interface-adjacent O vacancy for o-HfO₂(100) on a-SiO₂, interface 2, 0.4 Å deep in orthorhombic HfO₂, Hf coordination 2
functional: HISS
remark: one site in one model; the same calculation in HSE06 missed its lab check
effective U for charge state +1: -0.05 eV
effective U for charge state 0: 0.92 eV
effective U for charge state -1: -0.19 eV

interstitial carbon close to the interface of SiO₂ with the (11̄00) face of 4H-SiC, in a-SiO₂, 1.0 Å from interface 2, bonded to 1 C + 3 Si for q = +2 and 1 C + 2 Si for q = -2
functional: HSE06
remark: one site in one model; includes a wider rearrangement of the stack; the defect moves or rebonds away from this site; not converged with the cell's size; its depth differs with its charge; this method missed its lab check
effective U for charge state +1: -0.40 eV
effective U for charge state -1: -0.21 eV